r2SCAN gives C on O's site in HfO2 [Pca21] (on the O site with 4 Hf neighbours at a mean 2.18 Å, net spin 0 μB at charge +6 and 1 μB at charge +5, in a metastable form at charge +5) (remark: it has rearranged away from the named sites; one charge is never the lowest (negative U); an unsure charge correction; a lower structure may be missing; such energies were too low in their lab check) a vertical photoionisation energy for electron release from charge state +5 of 2.75 eV and an Eem^vert (h⁺ capture, initial q = +5) of 2.19 eV.

a mean-field microkinetic model on rev-vdW-DF2 (worse than guessing on published processes) predicts that thermal TiF4/SiH3Cl ALD of TiSi2 on C54-TiSi2(131) with Si/Ti termination (a < b < c setting) (doses: 10 Pa for 2 s then 100 Pa for 10 s, with 5 s purges) (remark: this model missed its lab check; some by-products' volatility is assumed; whether it grows is reversed if a metal atom can join or leave the film with one halogen; saturation is unsure, as dense layers rebuild the surface; no growth of TiSi2; that may be false, as this functional puts deposition too far uphill) has a net number of Si atoms deposited per unit area per cycle at 100 °C of 0.00 atoms/nm², a net number of Ti atoms deposited per unit area per cycle at 100 °C of 0.00 atoms/nm², a net number of Si atoms deposited per unit area per cycle at 200 °C of 0.00 atoms/nm², a net number of Ti atoms deposited per unit area per cycle at 200 °C of 0.00 atoms/nm², a net number of Si atoms deposited per unit area per cycle at 400 °C of 0.26 atoms/nm² and a net number of Ti atoms deposited per unit area per cycle at 400 °C of 0.13 atoms/nm².

DD-RSH-CAM predicts that the Na(Cd) defect in cubic ordered Mg0.75Cd0.25Te [P-43m] (ordered phase of the alloy) (remark: not converged with the cell's size; a lower state may be missing; a charge may not be stable; this method missed its lab check on levels) has an emission FWHM at 300 K for electron capture in charge state 0 of 0.38 eV.

DD-r2SCAN + one-dimensional multiphonon theory with HSE06 coupling predicts that the Fe(Y) defect in cubic yttrium sesquioxide [Ia-3] (Y site with O coordination number 6 and average bond distance 2.28 Å, supercell moment 3 μB for charge +2, 4 μB for charge +1) (remark: the host also self-traps holes; such values missed their lab check badly, and real capture can be far faster) has a direct nonradiative multiphonon hole capture cross section at T = 300 K, initial charge state +1 of 4e-19 cm².

RPBE//rev-vdW-DF2 gives CH3OH(ads) → CH3(ads) + OH(ads) on mixed-terminated (Hf/N) HfN(100) (remark: not checked against measurements) an energy of reaction with all species adsorbed separately of -2.29 eV.

r2SCAN predicts that the Cl(S)-H(i) complex in 2H-tungsten(IV) sulfide (2H polytype, at the measured lattice, charge 0, Cs symmetry, local vibrational mode: the 4th highest of 6, mostly of atoms other than the defect's H, in a phonon gap) (remark: its lab check passed, but had no case like this) has a harmonic frequency of 264 cm-1 and a harmonic wavenumber with ³⁷Cl in place of ³⁵Cl at one Cl 1.85 Å from the defect's H of 259 cm-1.

r2SCAN ΔSCF on r2SCAN+rVV10 geometries predicts that a Si atom (bonded to H and 3 Cl, and to N of the surface) of intact adsorbed SiHCl3 on bare β-Si3N4(0001) (coverage 0.67 per nm²) (remark: its lab check passed, but had no case like this; the surface is metastable, as it has a lower form; at best metastable, as a reacted form is lower) has an initial-state contribution to the substrate-referenced silicon 2p3/2 binding-energy shift of 2.77 eV.

ωB97M-V/SMD//B3LYP-D4 with 12 explicit outer waters predicts that the aqueous equilibrium [Hf(C3H2O4)(OH)4]²⁻ + C3H4O4 ⇌ [Hf(C3H2O4)2(OH)2]²⁻ + 2 H2O (ligand, in any protonation state: malonate) (remark: not checked against measurements, and ωB97M-V/SMD's mean absolute error on binding constants is 2.5 log units) has a logarithm of the equilibrium constant (log_10 K) at 25 °C of 9.3 and a ΔG° of reaction at 25 °C of -52.9 kJ/mol.